Task: estimate the r2SCAN with HSE06 band edges result for the SiGe(110)/MgIn interface (remark: this method failed its lab check).
Answer: electron barrier 0.70 eV and hole barrier 0.33 eV

Task: estimate the r2SCAN+rVV10 with HSE06 band edges result for trigonal PdTe2(0001) deposited on tetragonal BaTiO3(100) (remark: this method failed a lab check: a barrier's change between two metals on one substrate).
Answer: electron barrier 0.90 eV and hole barrier 2.38 eV